First-principles data

* solid C9H19BN2 (SMILES [BH3-]c1n(C(C)C)cc[n+]1C(C)C), molecular crystal, space group P21/c, 4 formula units per primitive cell: r2SCAN+rVV10//rev-vdW-DF2 (remark: the same calculation in rev-vdW-DF2 missed its lab check on differences between like compounds) magnitude of the static lattice energy (vibrations neglected) 116.7 kJ/mol, sublimation enthalpy ΔH_sub at 298 K 110.3 kJ/mol
* solid Zr(C11H23N2)(C5Me5)Cl2 (C11H23N2 has SMILES CCN=C([N-]C(C)(C)C)C(C)(C)C), molecular crystal, space group P21/c, 8 formula units per primitive cell, an ordered model of a disordered crystal: r2SCAN+rVV10//rev-vdW-DF2 (remark: the same calculation in rev-vdW-DF2 missed its lab check on differences between like compounds) magnitude of the static lattice energy (vibrations neglected) 152.2 kJ/mol, Δ_subH at 298 K (approximated by static Δ_subE − 2RT) 147.3 kJ/mol
* solid La(C17H29)2(BH4) (C17H29 has SMILES CC(C)(C)c1cc(C(C)(C)C)[c-](C(C)(C)C)c1), molecular crystal, space group C2/c, 2 formula units per primitive cell, hypothetical packing copied from the Dy analogue: rev-vdW-DF2 (remark: this method missed its lab check on differences between like compounds; the molecule's bonding changes as it leaves the crystal; this functional's sublimation energies depend on the pseudopotentials) magnitude of the static lattice energy (vibrations neglected) 154.2 kJ/mol, Δ_subH at 298 K (approximated by static Δ_subE − 2RT) 149.2 kJ/mol, energy required to separate the crystal into isolated molecules frozen at their crystal geometry 178.0 kJ/mol, monomer relaxation energy E(optimized) − E(crystal geometry) -23.8 kJ/mol
* the sublimation 1/2 Ce2(OtBu)8(s) → CeC16H36O4(g), molecular crystal, space group P21/c, 2 formula units per primitive cell: rev-vdW-DF2 (remark: this method missed its lab check on differences between like compounds; this functional's sublimation energies depend on the pseudopotentials) magnitude of the static lattice energy (vibrations neglected) 159.5 kJ/mol, sublimation enthalpy ΔH_sub at 298 K 153.5 kJ/mol
* solid C10H30O11Si8 (SMILES C[Si]1(C)O[Si]2(C)O[Si]3(C)O[Si](C)(C)O[Si]4(C)O[Si](C)(O2)O[Si](C)(O1)O[Si](C)(O3)O4), molecular crystal, space group Pnna, 8 formula units per primitive cell: rev-vdW-DF2 (remark: this method missed its lab check on differences between like compounds; this functional's sublimation energies depend on the pseudopotentials) magnitude of the static lattice energy (vibrations neglected) 153.9 kJ/mol, Δ_subH at 298 K (approximated by static Δ_subE − 2RT) 148.9 kJ/mol, energy required to separate the crystal into isolated molecules frozen at their crystal geometry 159.5 kJ/mol, monomer relaxation energy E(optimized) − E(crystal geometry) -5.6 kJ/mol